DFT results

transition-state theory on r2SCAN+rVV10 (no better than guessing on published processes) gives the initial uptake of bis(cyclopentadienyl)dimethylhafnium with no inhibitor on bare W(110) surface versus an amorphous Si₃N₄ surface with 4.3 NH₂ per nm² and 4.3 NH per nm² (at 10 Pa precursor) (remark: this method missed its lab check on sticking probabilities; first steps on ideal surfaces, not a film's selectivity; one patch of a glass that a learned potential made; the slab has a lower form; this approach missed its lab check on selectivity; uptake on W(110) may be too high) an orders of magnitude by which uptake on W(110) is faster than on Si₃N₄ at 150 °C of 8.1, an orders of magnitude by which uptake on W(110) is faster than on Si₃N₄ at 250 °C of 7.9 and an orders of magnitude by which uptake on W(110) is faster than on Si₃N₄ at 350 °C of 7.7.